Calculated properties

crystal & space group & functional & E$_{f}$ [eV/atom] \\
\hline
CsAuSe & Cmcm, orthorhombic & rev-vdW-DF2 & -0.77 \\
SmBi$_{3}$S$_{6}$ & P2$_{1}$/m, monoclinic & r2SCAN+rVV10 & -0.93 \\